formula & symmetry & system & theory & formation energy [eV] \\
\hline
orthorhombic La$_{3}$IrAu & #63 & neutral Ir antisite on the La site (4-fold site), 30-atom cell, from the pure elements & r2SCAN & 2.60 \\